crystal, space group, theory, result
SrZn2Ti2O7, #44, r2SCAN shifted to the HSE06 gap, refractive index at 589 nm for light polarized along a 2.15; nb(589 nm) 2.06; index of refraction for c-polarized light (589 nm) 2.05
C7H14MnO12, #2, r2SCAN+U+rVV10 shifted to the HSE06 gap, RI at 589 nm (vibration direction 29° from a) 1.48; n at 589 nm along the indicatrix axis 40° from the crystallographic c axis 1.71; index of refraction at 13° to the b-axis for a wavelength of 589 nm 1.90
AsPS3, #46, r2SCAN+rVV10 shifted to the HSE06 gap, refractive index at 589 nm for light polarized along a 2.68; nb(589 nm) 2.42; index of refraction for c-polarized light (589 nm) 2.53
RbZrVF7, #63, r2SCAN+U shifted to the HSE06 gap, refractive index at 589 nm for light polarized along a 1.56; nb(589 nm) 1.54; index of refraction for c-polarized light (589 nm) 1.59
Rb3LaEr2Te6, #12, r2SCAN+rVV10 shifted to the HSE06 gap, refractive index along c* at a wavelength of 589 nm 2.54; nb(589 nm) 2.80; refractive index at 589 nm for light polarized along a 2.80
Tl2CeMgSe4, P2/m, r2SCAN+rVV10 shifted to the HSE06 gap, RI at 589 nm (vibration direction 49° from a) 3.31; nb(589 nm) 3.40; n at 589 nm along the indicatrix axis 31° from the crystallographic c axis 3.78
Na2PaNpN4, #10, r2SCAN shifted to the HSE06 gap, refractive index nearly perpendicular to (100) at a wavelength of 589 nm 2.20; n at 589 nm along the indicatrix axis 9° from the crystallographic c axis 2.87; nb(589 nm) 2.99
C37H28O4, I-4, r2SCAN+rVV10 shifted to the HSE06 gap, n⊥c (λ = 589 nm) 1.89; index of refraction for c-polarized light (589 nm) 1.77
CoSeO4·5H2O, P-1, r2SCAN+U+rVV10 shifted to the HSE06 gap, n at 589 nm along the indicatrix axis 30° from the crystallographic c axis 1.61; RI at 589 nm (vibration direction 51° from a) 1.62; index of refraction at 48° to the b-axis for a wavelength of 589 nm 1.63
TlSrF5, #15, r2SCAN shifted to the HSE06 gap, n at 589 nm along the indicatrix axis 39° from the crystallographic c axis 1.63; RI at 589 nm (vibration direction 41° from a) 1.66; nb(589 nm) 1.66
Al2PuCmO6, #8, r2SCAN shifted to the HSE06 gap, "nb(589 nm) 2.07; RI at 589 nm (vibration direction 6° from a) 2.08; refractive index (589 nm, nearly ⊥ ab plane) 2.12"
C24H22N4O6, #2, r2SCAN+rVV10 shifted to the HSE06 gap, index of refraction at 48° to the b-axis for a wavelength of 589 nm 1.63; refractive index nearly perpendicular to (100) at a wavelength of 589 nm 1.86; n at 589 nm along the indicatrix axis 25° from the crystallographic c axis 2.51